First-principles data

When Cs2Tl2NiPdSe4 [#25] (superlattice with 1/1 periodicity) is calculated with r²SCAN+rVV10, the volume is 28.9 Å³/atom.
When CaYPd4Si2P2 [#99] (superlattice with 1/1 periodicity) is calculated with r2SCAN, the volume is 16.8 Å³/atom.
When TiGeO4 [Cmmm] (1 + 1 superlattice) is calculated with PBEsol, the volume is 10.0 Å³/atom.
We ran r2SCAN on Y4C2SeS [#160] (superlattice with 1/1 periodicity) and found that its volume is 19.7 Å³/atom.
When Ni2MnFe [Pmmm] (3 + 3 superlattice) is calculated with PBEsol (remark: doubtful), the volume is 10.9 Å³/atom.
We ran PBEsol on TiMoCu [#129] and found that its volume is 14.2 Å³/atom.
When Y2Pt4PbGe [P-3m1] (1 + 1 superlattice) is calculated with PET-OMat-S (machine-learned potential), the volume is 20.3 Å³/atom.
We ran PBEsol on VZnAl2 [I-4m2] and found that its volume is 14.1 Å³/atom.